Simulation summary

- clean (110) facet of Mo, reaction Mo(PhEt)2 → C16H19Mo* + H* (by C-H scission; Mo(PhEt)2 = bis(ethylbenzene)molybdenum) at a full inhibitor layer of butylphosphonic acid (bound by BuPO3H2 → PC4H10O3* + ½ H2; 5.9 per nm²), less one molecule per cell,, supercell area 1.54 nm², p_gas = 10 Pa: transition-state theory on r2SCAN+rVV10 (remark: not checked against measurements; a structure isn't fully relaxed; from a constrained structure, not a true saddle; the reference layer relaxed to a lower form; with estimated vibrations) Arrhenius activation energy for reaction from the adsorbed state (250 °C) 4.60 eV, base-10 logarithm of the Arrhenius A factor for reaction from the adsorbed precursor state in s⁻¹ at 250 °C 12.5, log10 of the forward rate constant from the adsorbed state (s⁻¹) at 250 °C -31.8, log10 of the reactive sticking probability at 250 °C -45.9
- interstitial O in amorphous In-Ga oxide (In:Ga = 1:5), charge -1, with O bonded to Ga at 2.08 Å, Ga at 2.11 Å: DFT (r2SCAN) (remark: a learned potential made the glass) AIM charge q(O) of that atom -0.86 e
- AlRu in #221, Ag replacing Al, chemical potentials bounded by the elemental phases or spontaneous vacancy formation, competing compounds not considered: RPBE on r2SCAN geometries (remark: not checked against measurements) E_sol(Ag), Ru-rich, μ_Ag = E_bulk(Ag) 2.07 eV, E_sol(Ag), Al-rich, μ_Ag = E_bulk(Ag) 3.34 eV
- amorphous In-Zn oxide (In:Zn = 1:3), O atom (bonded to 1 In and 4 Zn; 3.98 Å from the defect) at an O vacancy holding one H (charge +1; as H on metal; the missing O was bonded to 1 In and 3 Zn; nearest metals Zn at 1.9 Å, Zn at 2.0 Å, In at 2.3 Å, Zn at 2.4 Å and Zn at 3.1 Å): DFT (r2SCAN) (remark: not checked against measurements; a learned potential made the glass; without the cell's charged background, about 0.2 eV higher per unit of positive charge; with the core hole its sign may differ) initial-state contribution to the O 1s binding energy shift from the average over O atoms in the defect-free film -0.13 eV, initial-state O 1s core-level binding energy shift relative to the same atom in the defect-free structure 0.01 eV